crystal, symmetry, lab value, method, theoretical energy gap [eV]
Ag8Se, Cmmm, -, HSE06, 0.00
Cu2BeSnTe4, I-4, -, r²SCAN, 0.23
Bi2(SO3)2(SO4), "C2/c, #15", -, HSE06, 4.93
Ti5Ge3, "P63/mcm, #193", "band gap = 0 eV (metallic, no gap)", r²SCAN, 0.00
Nb3Tc2, P4/mmm, -, r²SCAN+rVV10, 0.00
SrY2Te4, "P2/m, #10", -, HSE06, 1.39
SrLa3MgGaO8, "Amm2, #38", -, HSE06, 4.29
Ta9O21(PO4), "I-4, #82", -, HSE06, 4.35